## Pd2AgBi (space group Fm-3m)
r²SCAN+rVV10 results
net spin moment: 0.00 Bohr magnetons per atom

## Na₅AuO₃ (space group C2/m)
r²SCAN results
net spin moment: 0.00 Bohr magnetons per atom

## BaY₂PdO₅ (space group P4/mbm)
r²SCAN results
net spin moment: 0.00 Bohr magnetons per atom

## MnNiSi₂ (space group P2₁)
r²SCAN results
net spin moment: 0.00 Bohr magnetons per atom